Calculated properties

Formula & Method & Remark & Hopping rate per path for step descent at 25 °C [s⁻¹] & Hopping rate per path for step descent at 100 °C [s⁻¹] & Hopping rate per path for step descent at 250 °C [s⁻¹] & Hopping rate per path for step descent at 400 °C [s⁻¹] \\
\hline
Au monomer at an A step (square microfacet) on Ru(0001) & transition-state theory on RPBE with PBEsol's prefactor & the same calculation in r2SCAN+rVV10 missed its lab check on barriers & 1.3e+09 & 5.1e+09 & 2.5e+10 & 5.9e+10 \\